We ran AM05 on Zr substituting for Sc (8-fold site) in Sc3PtNi2 (P4/mmm) (1 in 12) (remark: doubtful: it includes the strain energy of another functional's geometry) and found that its substitution energy is 0.15 eV.
We ran GGA-PBEsol on BaRuO4 (P21/c) and found that its ΔE_f is -1.65 eV per atom.